Calculated properties

| compound | space group | method | remark | result |
|---|---|---|---|---|
| monoclinic Rb2Cu2Mn2Te3S | No. 5 | hybrid DFT (HSE06) | not the ground state | density 4.817 g/cm³; mean distance to the nearest neighbour 2.785 Å; lattice constant a 6.112 Å; lattice constant b 15.15 Å; lattice constant c 6.125 Å; β of the conventional cell 90.20 ° |
| triclinic CdPbHg2Zn2S6 | No. 1 | DFT (r2SCAN) | - | density 6.577 g/cm³; mean distance to the nearest neighbour 2.445 Å; lattice constant a 4.208 Å; lattice constant b 6.561 Å; lattice constant c 10.21 Å; mean distance from Cd to its 4 nearest neighbours 2.664 Å |
| hexagonal Nb3V3GeSi2 | No. 189 | DFT (r2SCAN) | - | density 6.833 g/cm³; mean distance to the nearest neighbour 2.546 Å; lattice constant a 6.756 Å; lattice constant c 3.444 Å; mean distance from V to its 12 nearest neighbours 2.802 Å |
| cubic V12Ge3As | No. 202 | DFT (r2SCAN) | - | density 7.078 g/cm³; mean distance to the nearest neighbour 2.433 Å; lattice constant a 9.467 Å; mean distance from Ge to its 12 nearest neighbours 2.648 Å; mean distance from As to its 12 nearest neighbours 2.639 Å |
| cubic Mo12Sn3Pb | No. 202 | DFT (r2SCAN) | - | density 10.65 g/cm³; mean distance to the nearest neighbour 2.617 Å; lattice constant a 10.23 Å; mean distance from Sn to its 12 nearest neighbours 2.851 Å; mean distance from Pb to its 12 nearest neighbours 2.882 Å |
| triclinic MgPb3Te3Se | No. 1 | DFT-PBEsol | - | density 7.623 g/cm³; mean distance to the nearest neighbour 2.993 Å; mean distance from Te to its 6 nearest neighbours 3.155 Å |
| rhombohedral AgBC4PN3 | No. 160 | hybrid DFT (HSE06) | - | density 1.908 g/cm³; mean distance to the nearest neighbour 1.380 Å; lattice constant a 8.162 Å; lattice constant c 10.85 Å; mean distance from N to its nearest neighbour 1.151 Å; mean distance from P to its nearest neighbour 1.531 Å |
| Zr4PtIn2Ga | I4/mmm | DFT (r2SCAN) | - | density 8.839 g/cm³; mean distance to the nearest neighbour 2.995 Å; lattice constant a 4.381 Å; lattice constant c 33.64 Å; mean distance from In to its 12 nearest neighbours 3.102 Å; mean distance from Ga to its 12 nearest neighbours 3.066 Å |
| K3AgF4 | P63/mmc | DFT (r2SCAN) | - | density 3.588 g/cm³; mean distance to the nearest neighbour 2.593 Å; lattice constant a 7.146 Å; lattice constant c 6.302 Å; mean distance from Ag to its 6 nearest neighbours 2.596 Å; mean distance from K to its 6 nearest neighbours 2.596 Å |
| triclinic Sn2SiGeS4Se4 | No. 1 | HSE06+D3 | - | density 4.723 g/cm³; mean distance to the nearest neighbour 2.437 Å; lattice constant a 7.114 Å; lattice constant b 7.170 Å; lattice constant c 7.161 Å; mean distance from Ge to its 6 nearest neighbours 2.497 Å |
| Cr2CuAgSbS6 | C2 | DFT (r2SCAN) | - | density 4.031 g/cm³; mean distance to the nearest neighbour 2.315 Å; lattice constant a 6.311 Å; lattice constant b 10.88 Å; lattice constant c 7.374 Å; β of the conventional cell 106.4 ° |
| monoclinic Cs2K2SnGeF12 | No. 5 | DFT (r2SCAN) | - | density 3.234 g/cm³; mean distance to the nearest neighbour 2.097 Å; lattice constant a 13.04 Å; lattice constant b 10.90 Å; lattice constant c 6.292 Å; β of the conventional cell 118.8 ° |
| monoclinic Y4TeSSe4 | No. 8 | hybrid DFT (HSE06) | - | density 4.729 g/cm³; mean distance to the nearest neighbour 2.813 Å; lattice constant a 7.145 Å; lattice constant b 12.29 Å; lattice constant c 7.094 Å; β of the conventional cell 110.4 ° |
| orthorhombic HfSnS4 | No. 74 | DFT (r2SCAN) | - | density 5.018 g/cm³; mean distance to the nearest neighbour 2.550 Å; lattice constant a 7.296 Å; lattice constant b 7.346 Å; lattice constant c 10.51 Å; mean distance from Sn to its 6 nearest neighbours 2.579 Å |
| monoclinic TaWCo3 | No. 9 | DFT (r2SCAN) | - | density 14.13 g/cm³; mean distance to the nearest neighbour 2.373 Å; lattice constant a 5.266 Å; lattice constant b 8.239 Å; lattice constant c 6.431 Å; β of the conventional cell 114.1 ° |
| monoclinic Ca4Zn4AsP3H4 | No. 8 | DFT (r2SCAN) | - | density 3.635 g/cm³; mean distance to the nearest neighbour 2.050 Å; lattice constant a 20.49 Å; lattice constant b 4.032 Å; lattice constant c 6.982 Å; β of the conventional cell 109.9 ° |
| monoclinic Rb2Pt4SeS5 | No. 8 | hybrid DFT (HSE06) | - | density 6.571 g/cm³; mean distance to the nearest neighbour 2.533 Å; lattice constant a 12.43 Å; lattice constant b 7.091 Å; lattice constant c 8.105 Å; β of the conventional cell 122.6 ° |
| Ta4SeS | Imma | r2SCAN+D3(BJ) | - | density 12.83 g/cm³; mean distance to the nearest neighbour 2.628 Å; lattice constant a 4.709 Å; lattice constant b 4.717 Å; lattice constant c 19.45 Å; mean distance from Se to its 5 nearest neighbours 2.704 Å |
| BaSr2Nb2O8 | R3m | DFT (r2SCAN) | - | density 4.882 g/cm³; mean distance to the nearest neighbour 1.997 Å; lattice constant a 5.986 Å; lattice constant c 20.59 Å; mean distance from Ba to its 4 nearest neighbours 2.593 Å; mean distance from Sr to its 4 nearest neighbours 2.601 Å |
| monoclinic BaSb2P | No. 12 | hybrid DFT (HSE06) | - | density 5.303 g/cm³; mean distance to the nearest neighbour 2.675 Å; lattice constant a 12.35 Å; lattice constant b 8.585 Å; lattice constant c 5.317 Å; β of the conventional cell 113.8 ° |
| triclinic Zr2I2BrCl | No. 1 | r2SCAN+D3(BJ) | - | density 5.222 g/cm³; mean distance to the nearest neighbour 2.762 Å; lattice constant a 7.189 Å; lattice constant b 7.473 Å; lattice constant c 7.716 Å; mean distance from Cl to its 3 nearest neighbours 2.671 Å |
| rhombohedral Sc4TlIn3Se8 | No. 166 | hybrid DFT (HSE06) | - | density 5.474 g/cm³; mean distance to the nearest neighbour 2.858 Å; lattice constant a 7.869 Å; lattice constant c 23.09 Å; mean distance from In to its 6 nearest neighbours 3.260 Å; mean distance from Tl to its 6 nearest neighbours 3.268 Å |
| TiGaO3 | R3c | DFT (r2SCAN) | - | density 5.359 g/cm³; mean distance to the nearest neighbour 1.946 Å; lattice constant a 5.091 Å; lattice constant c 13.71 Å; mean distance from Ga to its 6 nearest neighbours 2.029 Å; mean distance from Ti to its 6 nearest neighbours 2.050 Å |
| tetragonal Mn4VFeAl2 | No. 123 | DFT-PBEsol | doubtful | density 6.827 g/cm³; mean distance to the nearest neighbour 2.459 Å; mean distance from Fe to its 8 nearest neighbours 2.450 Å; mean distance from V to its 8 nearest neighbours 2.485 Å |
| monoclinic Hf3Ni2SiGe3 | No. 8 | DFT (r2SCAN) | - | density 10.59 g/cm³; mean distance to the nearest neighbour 2.412 Å; lattice constant a 9.702 Å; lattice constant b 4.013 Å; lattice constant c 7.711 Å; β of the conventional cell 110.1 ° |
| monoclinic CuAg5As2S8 | No. 5 | DFT (r2SCAN) | - | density 4.816 g/cm³; mean distance to the nearest neighbour 2.312 Å; lattice constant a 8.074 Å; lattice constant b 10.68 Å; lattice constant c 8.070 Å; β of the conventional cell 90.06 ° |
| orthorhombic Sc4Li2AlGa3 | No. 38 | DFT (r2SCAN) | - | density 3.665 g/cm³; mean distance to the nearest neighbour 2.712 Å; lattice constant a 4.132 Å; lattice constant b 9.689 Å; lattice constant c 9.728 Å; mean distance from Ga to its 9 nearest neighbours 2.807 Å |
| monoclinic In2BiSbS4 | No. 10 | DFT (r2SCAN) | - | density 5.640 g/cm³; mean distance to the nearest neighbour 2.633 Å; mean distance from Bi to its 2 nearest neighbours 2.747 Å; mean distance from Sb to its 2 nearest neighbours 2.705 Å |
| triclinic Ba4C2N4Br2ICl | No. 1 | hybrid DFT (HSE06) | - | density 4.126 g/cm³; mean distance to the nearest neighbour 2.256 Å; lattice constant a 5.648 Å; lattice constant b 8.734 Å; lattice constant c 9.246 Å; mean distance from I to its 4 nearest neighbours 3.414 Å |
| orthorhombic Ca2Nb4IrPt3 | No. 38 | DFT-PBEsol | - | density 9.973 g/cm³; mean distance to the nearest neighbour 2.695 Å; lattice constant a 5.972 Å; lattice constant b 6.197 Å; lattice constant c 11.06 Å; mean distance from Ir to its 5 nearest neighbours 2.559 Å |
| orthorhombic Cd4SeS3 | No. 38 | DFT-PBEsol | - | density 4.809 g/cm³; mean distance to the nearest neighbour 2.523 Å; lattice constant a 4.196 Å; lattice constant b 10.06 Å; lattice constant c 10.22 Å; mean distance from Se to its 4 nearest neighbours 2.622 Å |
| orthorhombic Sc8Se5S | No. 71 | DFT (r2SCAN) | - | density 4.327 g/cm³; mean distance to the nearest neighbour 2.620 Å; lattice constant a 7.498 Å; lattice constant b 7.584 Å; lattice constant c 10.62 Å; mean distance from S to its 6 nearest neighbours 2.571 Å |